Crystal, Case, Functional, Remark, Result
atomic O on (CH3)3CN-precovered Mo(110) (2.9 (CH3)3CN/nm²), simulation cell of 1.75 nm² in the surface plane, rev-vdW-DF2, -, "shortest O-Mo distance (adsorbate O, surface Mo) 2.05 Å"
MeSO3H adsorbed on bare β-Mo2N(001), "coverage 0.69 per nm², intact", rev-vdW-DF2, "the surface is metastable, as it has a lower form; at best metastable, as a reacted form is lower in r2SCAN+rVV10", shortest adsorbate–surface O–Mo distance 2.29 Å